Simulation summary

KBr2Cl [R-3m] | r2SCANh | KBr3–KCl3 mixing energy (R-3m endmembers as reference) 70.23 meV atom⁻¹